process e⁻ + InF₂(NH₂) → InF₂⁻ + NH₂ (DEA, gas phase) by B2GP-PLYP-D3(BJ)//ωB97X-D3(BJ) (remark: not checked against measurements) => thermodynamic threshold energy at 0 K -0.35 eV
H-loss channel forming Si(CF₃)⁻ in DEA to gaseous SiH(CF₃) by PBE0-D3(BJ)//ωB97X-D3(BJ) (remark: not checked against measurements) => thermodynamic threshold energy at 0 K 1.15 eV
gas-phase electron-impact dissociative ionization e + IrI(CO)₃ → IrI(CO)₂⁺ + CO + 2e by CCSD(T)//ωB97X-D3(BJ) (remark: not checked against measurements) => thermodynamic threshold energy at 0 K 10.52 eV
the gas-phase dissociative electron attachment e⁻ + TaBr4 → TaBr3 + Br⁻ by B2GP-PLYP-D3(BJ)//ωB97X-D3(BJ) (remark: not checked against measurements; a ground state's spin is unsure) => thermodynamic threshold energy at 0 K 0.75 eV
gas-phase dissociative ionization e⁻ + SnMe3(CF3) → SnMe2(CF3) + CH3⁺ + 2 e⁻ by PBE0-D3(BJ)//ωB97X-D3(BJ) (remark: not checked against measurements) => thermodynamic threshold energy at 0 K 12.90 eV
electron-impact fragmentation of AlH₃(AsH₃) gas into the cation AlH₂(AsH₃)⁺ and the atomic anion H⁻ by B2GP-PLYP-D3(BJ)//ωB97X-D3(BJ) (remark: not checked against measurements) => thermodynamic threshold energy at 0 K 8.88 eV
the gas-phase dissociative electron attachment e⁻ + As(tBu)Cl2 → As(tBu)Cl⁻ + Cl by CCSD(T)//ωB97X-D3(BJ) (remark: not checked against measurements) => thermodynamic threshold energy at 0 K 1.90 eV
dissociative electron capture by Rh(OH)₂ in the gas phase giving Rh(OH) + OH⁻ by CCSD(T)//ωB97X-D3(BJ) (remark: not checked against measurements) => thermodynamic threshold energy at 0 K 1.61 eV
the gas-phase ion-pair formation e⁻ + CF2ClI → CF2I⁺ + Cl⁻ + e⁻ by CCSD(T)//ωB97X-D3(BJ) (remark: not checked against measurements) => thermodynamic threshold energy at 0 K 7.91 eV
RuO + I⁻ channel of DEA to gaseous RuOI by B2GP-PLYP-D3(BJ)//ωB97X-D3(BJ) (remark: not checked against measurements; a ground state's spin is unsure) => thermodynamic threshold energy at 0 K -0.34 eV
the gas-phase dissociative ionization e⁻ + CClBrI → CBrI⁺ + Cl + 2 e⁻ by B2GP-PLYP-D3(BJ)//ωB97X-D3(BJ) (remark: not checked against measurements) => thermodynamic threshold energy at 0 K 11.36 eV
gas-phase ion-pair formation e⁻ + i-C3F7OCH3 → CH3OC(CF3)2⁺ + F⁻ + e⁻, parent molecule: heptafluoroisopropyl methyl ether by B2GP-PLYP-D3(BJ)//ωB97X-D3(BJ) (remark: not checked against measurements) => thermodynamic threshold energy at 0 K 9.39 eV
H-atom loss on electron ionization of gaseous SiHF (products: SiF⁺ + H + 2 e⁻) by CCSD(T)//ωB97X-D3(BJ) (remark: not checked against measurements) => thermodynamic threshold energy at 0 K 10.52 eV
the gas-phase dissociative electron attachment e⁻ + SnCl3(NHMe) → SnCl2(NHMe) + Cl⁻ by PBE0-D3(BJ)//ωB97X-D3(BJ) (remark: not checked against measurements) => thermodynamic threshold energy at 0 K -0.09 eV
gas-phase dissociative ionization e⁻ + GeMe2Cl → GeMe2⁺ + Cl + 2 e⁻ by CCSD(T)//ωB97X-D3(BJ) (remark: not checked against measurements) => thermodynamic threshold energy at 0 K 11.05 eV
gas-phase dissociative ionization e⁻ + SiMe3(iPr) → SiMe2(iPr) + CH3⁺ + 2 e⁻ by CCSD(T)//ωB97X-D3(BJ) (remark: not checked against measurements) => thermodynamic threshold energy at 0 K 13.75 eV
gas-phase dissociative ionization e⁻ + n-C3F7OCH3 → C2F5⁺ + CH3OCF2 + 2 e⁻, parent molecule: heptafluoropropyl methyl ether by PBE0-D3(BJ)//ωB97X-D3(BJ) => thermodynamic threshold energy at 0 K 12.93 eV
Cd⁺ + S⁻ ion-pair channel in gas-phase electron–CdS collisions by CCSD(T)//ωB97X-D3(BJ) (remark: not checked against measurements) => thermodynamic threshold energy at 0 K 7.92 eV
gas-phase dissociative electron attachment e⁻ + FeCpCl(CO)2 → FeCl(CO)2 + Cp⁻ by ωB97M-V//ωB97X-D3(BJ) (remark: not checked against measurements; a ground state's spin is unsure) => thermodynamic threshold energy at 0 K 0.84 eV
the gas-phase dissociative electron attachment e⁻ + RhH(CO)2 → RhH(CO)⁻ + CO by CCSD(T)//ωB97X-D3(BJ) (remark: not checked against measurements) => thermodynamic threshold energy at 0 K 0.29 eV
the gas-phase dissociative electron attachment e⁻ + MnO → Mn + O⁻ by B2GP-PLYP-D3(BJ)//ωB97X-D3(BJ) (remark: not checked against measurements) => thermodynamic threshold energy at 0 K 1.84 eV
gas-phase dissociative ionization e⁻ + BEtCl2 → BCl2 + C2H5⁺ + 2 e⁻ by r²SCAN-D4//ωB97X-D3(BJ) (remark: not checked against measurements) => thermodynamic threshold energy at 0 K 12.29 eV
process IrO₂F₂(g) + e⁻ → IrOF₂(g) + O⁺(g) + 2e⁻ by r²SCAN-D4//ωB97X-D3(BJ) (remark: not checked against measurements) => thermodynamic threshold energy at 0 K 17.42 eV
the gas-phase dissociative ionization e⁻ + BCl2(NEt2) → BCl2⁺ + NEt2 + 2 e⁻ by B2GP-PLYP-D3(BJ)//ωB97X-D3(BJ) (remark: not checked against measurements) => thermodynamic threshold energy at 0 K 12.65 eV